DFT results

## a-HfSiOx (Hf:Si = 85:15)
r²SCAN with HSE06's shift results
remark: a learned potential made the glass
computed optical band gap Eg from the Tauc plot: 5.69 eV
refractive index n at λ = 633 nm: 1.984

## amorphous Ge47Ag5Te48
r²SCAN with HSE06's shift results
remark: a learned potential made the glass; this method failed a lab check: Tauc gap, between like materials
computed optical band gap Eg from the Tauc plot: 0.392 eV